Calculated properties

1. InGaZnO₄ (P2/m, no. 10), pair made of N on the O site and Si on the Ga site, Ga and Zn ordered in rows, charge +1, spin 1/2, on the O site with 2 Ga and 2 Zn at a mean 2.03 Å, about C1 symmetry, nucleus: Ga with 4 O at 1.86 to 2.15 Å and 1 N at 1.99 Å, 1.99 Å from the atom with the most spin: r2SCAN on HSE06 geometries (remark: the isotropic part lacks core polarization; in a test radical the isotropic part was over 25% off the all-electron value) isotropic ⁶⁹Ga hyperfine coupling a -103 MHz, axial ⁶⁹Ga hyperfine coupling b (A∥ = a + 2b) -2.00 MHz